Simulation summary

Compound & Space group & Functional & Elastic shear modulus [GPa] & Young's modulus (Y) [GPa] & ν & Mass density [g/cc] & Bulk modulus B [GPa] & Universal anisotropic index \\
\hline
CaFe$_2$Se$_4$O$_{12}$ & P1 & r²SCAN+U & 30.6 & 78.2 & 0.28 & 4.21 & 56.3 & 0.61 \\
Ta6Nb & R-3 & DFT (r2SCAN) & 62.0 & 168 & 0.36 & 15.5 & 198 & 0.03 \\
GaAu$_6$Y & C2/m & DFT (r2SCAN) & 19.8 & 56.2 & 0.42 & 15.1 & 116 & 2.4 \\
KHo₂CuSe₄ & Cmcm & r²SCAN+rVV10 & 30.3 & 76.5 & 0.26 & 6.27 & 53.0 & 0.46 \\
Os$_3$Ca$_2$B$_5$ & C2 & DFT (r2SCAN) & 67.9 & 179 & 0.32 & 8.38 & 153 & 2.7 \\
SnPa$_2$S$_6$ & C2/c & r²SCAN+rVV10 & 9.1 & 24.1 & 0.32 & 5.06 & 14.9 & 5.6 \\
Ag$_2$SiTe$_3$ & Cc & r²SCAN+rVV10 & 11.9 & 32.3 & 0.36 & 5.84 & 35.4 & 3.2 \\
CoPt6Cu & Fm-3m & DFT (r2SCAN) & 88.1 & 236 & 0.34 & 18.6 & 245 & 0.38 \\
Pd$_2$MoTi$_3$ & Cmmm & DFT (r2SCAN) & 62.0 & 166 & 0.34 & 8.06 & 175 & 0.05 \\
Ag3TaSe2S2 & Cmm2 & r²SCAN+rVV10 & 10.2 & 26.9 & 0.32 & 5.38 & 24.9 & 2.2 \\
Zr$_5$C$_4$N & R$\bar{3}$m & DFT (r2SCAN) & 179 & 428 & 0.20 & 6.67 & 235 & 0.00 \\
Sn$_3$Pd$_2$IrLa$_3$ & P$\bar{6}$2m & DFT (r2SCAN) & 44.4 & 115 & 0.30 & 9.16 & 95.0 & 0.06 \\